elementary step Si2H6* → SiH3SiH2* + H* on the Cl-precovered (6.3 per nm²) Si-terminated PtSi(011) surface, axes b < a < c, periodic surface cell of 1.58 square nanometres / harmonic transition-state theory on RPBE//rev-vdW-DF2 (remark: the surface itself rearranges) / log10 of the backward rate constant in s⁻¹ (300 °C, per site at unit coverages): 10.9
a-In–Ga–Zn–O with cation ratio In:Ga:Zn = 3:2:1, In atom (bonded to 5 O; 3.61 Å from the defect) at an O vacancy holding two H (charge +2; as one H on metal and a hydroxyl; the missing O was bonded to 1 In, 1 Ga and 1 Zn; nearest metals Zn at 1.9 Å, Ga at 1.9 Å, In at 2.3 Å, Ga at 3.3 Å and In at 3.7 Å) / LAK on r2SCAN geometries (remark: such values missed their lab check, which had only other elements; a learned potential made the glass) / quadrupole coupling C_Q of ¹¹⁵In: 174 MHz
monoclinic zirconia, Ir_Zr center, +2 charge state, S = 3/2, symmetry close to C1 / DD-PBE0 on HSE06 geometries / net spin on all the Ir atoms: 1.61 electrons / net spin on all the O atoms: 1.37 electrons / net spin on all the Zr atoms: 0.03 electrons
Zn diffusion along the symmetrical [1-10] tilt boundary (Σ = 3, (111) boundary plane) in face-centred cubic Rh / r2SCAN meta-GGA (remark: this method missed its lab check) / activation energy including any defect formation (along [1-10]): 3.17 eV / activation energy including any defect formation (along [11-2]): 3.17 eV / activation energy in the easiest direction minus the bulk's: -0.31 eV / activation energy in the easiest direction minus the bulk's, plus the segregation energy: -0.40 eV